First-principles data

r2SCAN+rVV10 run on IrTeF7 [P21] finished: calculated direct band gap = 1.69 eV